| compound | space group | theory | density of electronic states g(E) within roughly 0.4 eV on either side of the Fermi level [states/eV per atom] | spin polarization around the Fermi energy [%] | maximum atom-resolved spin moment [Bohr magnetons] |
|---|---|---|---|---|---|
| tetragonal PtNi5Ga2 | I4/mmm, No. 139 | DFT-r2SCAN | 0.626 | -52.63 | 0.472 |